- Nb2Mn3Pd (P63/mmc): HSE volume 13.6 Å³/atom
- Ga5AlAs4Sb2 (P3m1), +2.4% (0001) biaxial strain: N12 energy relative to the unstrained cell 11.24 meV/atom, mean in-plane stress, positive in tension 3.103 GPa